Computed values

Task: estimate the MS-PBEl result for ScPtSn (F-43m).
Answer: ΔHf -1.1 eV/atom

Task: estimate the MACE-MPA-0 (machine-learned potential) result for BaPt3Ni2 (P6/mmm).
Answer: ΔHf -0.4 eV/atom